Computed values

revTPSS gives MgCu2GeSe4 in I-42m (remark: doubtful: it includes the strain energy of another functional's geometry) a formation energy of -0.44 eV/atom. PBEsol predicts that tetragonal Zn2Ca7SrBa2 in I4mm, No. 107 has a formation energy of -0.03 eV/atom. rev-vdW-DF2 predicts that trigonal K2SrS2 in P-3m1, No. 164 has a formation energy of -1.56 eV/atom. MS1 gives orthorhombic Ti2CSi in Pmn21, No. 31 a formation energy of -0.47 eV/atom. r2SCAN+rVV10 predicts that cubic Ni3Sb in Pm-3m, No. 221 has a formation energy of -0.11 eV/atom. In experiments on Ni3Sb (δ, Pmmn), the formation enthalpy is -75.3 kJ/mol. rev-vdW-DF2 predicts that hexagonal RuNbGe in P-6m2, No. 187 has a formation energy of -0.32 eV/atom. LDA gives tetragonal NiFeZrSi2 in I-4m2, No. 119 (remark: doubtful: it includes the strain energy of another functional's geometry) a formation energy of -0.83 eV/atom. MACE-MPA-0 (machine-learned potential) predicts that tetragonal Cu2Zr8InMg in I4/mmm, No. 139 has a formation energy of -0.15 eV/atom. PET-OMat-S (machine-learned potential) predicts that monoclinic Sn2Au2Sr in P21/m, No. 11 has a formation energy of -0.58 eV/atom. PET-MAD-S 1.6 (machine-learned potential) predicts that orthorhombic AuAgLa2 in Amm2, No. 38 has a formation energy of -0.58 eV/atom. r2SCAN+D4 gives monoclinic Al2InTe3 in C2/m, No. 12 (remark: doubtful: it includes the strain energy of another functional's geometry) a formation energy of -0.44 eV/atom. PET-OMat-S (machine-learned potential) predicts that rhombohedral AlGa3N3Sb in R3m, No. 160 has a formation energy of -0.44 eV/atom. r2SCAN+D3(BJ)+SOC gives trigonal Hf2ZrS2Se4 in P3m1, No. 156 a formation energy of -1.66 eV/atom. SCAN+rVV10 gives orthorhombic Ba4TeSeH4 in Cmmm, No. 65 a formation energy of -1.25 eV/atom. revTPSS predicts that tetragonal W5NbTa2 in P-4m2, No. 115 has a formation energy of -0.09 eV/atom. PBEsol predicts that orthorhombic Ga3In2P3Se3 in Pmm2, No. 25 has a formation energy of -0.42 eV/atom. HSE06 predicts that Ti2HfSb in P4/mmm (remark: doubtful: it includes the strain energy of another functional's geometry) has a formation energy of -0.36 eV/atom. r2SCAN gives tetragonal VNa2KO8 in I-42m, No. 121 a formation energy of -1.37 eV/atom. PET-MAD-S 1.6 (machine-learned potential) gives tetragonal Au2RaI6 in I4/mmm, No. 139 a formation energy of -0.85 eV/atom. AM05 predicts that tetragonal Pd5ZrAs in P4/mmm, No. 123 (remark: doubtful: it includes the strain energy of another functional's geometry) has a formation energy of -0.65 eV/atom. MACE-MPA-0 (machine-learned potential) gives SrIrRh in Imma a formation energy of -0.28 eV/atom. LAK gives La3As2Te in Immm (remark: doubtful: it includes the strain energy of another functional's geometry) a formation energy of -1.77 eV/atom. HSE06 predicts that tetragonal Co2SrAs2 in I4/mmm, No. 139 (remark: doubtful: it relaxed to a cell whose proportions differ from the given one's by over 8%) has a formation energy of -0.52 eV/atom. HSE06 gives tetragonal Co3Ru3MoTa in P4mm, No. 99 a formation energy of 0.15 eV/atom.